{"formula": "Y3AgCu2", "sg": "P4/mmm", "case": "(1 1 0) face, 4.9 Å thick layer", "xc": "N12", "N(E) within ~0.2 eV of E_F [states/eV per atom]": 1.138}
{"formula": "BaP2O4H4", "sg": "Ccce", "case": "F_O center, 1-in-16 replacement", "xc": "r2SCAN+D3(BJ)", "calculated largest gap near E_F [eV]": 2.413, "calculated E_gap (HOMO-LUMO) [eV]": 2.000}